Simulation summary

With PBEsol, we obtain for diffusion of the pair of substitutional Sb and a vacancy on Si sites along the (101) twin boundary in MnP-type NiSi (remark: not checked against measurements) a segregation energy relative to the same defect in bulk NiSi (negative = favourable) of -0.33 eV.